Task: estimate the r2SCAN result for Co<sub>3</sub>Pd<sub>2</sub>Ge<sub>3</sub> (P3m1) (remark: doubtful: it includes the strain energy of another functional's geometry).
Answer: E<sub>f</sub> 0.08 eV per atom

Task: estimate the HSE06 result for Cd2GeTe4 (I-42m).
Answer: E<sub>f</sub> -0.35 eV per atom

Task: estimate the PBEsol result for BaRh<sub>2</sub>B<sub>2</sub> (I4/mmm).
Answer: E<sub>f</sub> -0.47 eV per atom

Task: estimate the MACE-MPA-0 (machine-learned potential) result for Sc2BiSb (P-6m2).
Answer: E<sub>f</sub> -0.81 eV per atom

Q: What does LDA give for C<sub>12</sub>H<sub>10</sub>Cl<sub>2</sub>HgN<sub>2</sub>O<sub>4</sub> (P-1) (remark: doubtful: it includes the strain energy of another functional's geometry)?
A: The E<sub>f</sub> is -0.44 eV per atom.

Task: estimate the PBEsol result for ZrGe<sub>2</sub> (P6<sub>2</sub>22).
Answer: E<sub>f</sub> -0.62 eV per atom

Task: estimate the MACE-MPA-0 (machine-learned potential) result for MgLa<sub>2</sub>O<sub>4</sub> (Cmce).
Answer: E<sub>f</sub> -3.33 eV per atom

Task: estimate the LAK result for Hg<sub>3</sub>Cd<sub>2</sub>S<sub>5</sub> (R3m) (remark: doubtful: it includes the strain energy of another functional's geometry).
Answer: E<sub>f</sub> -0.27 eV per atom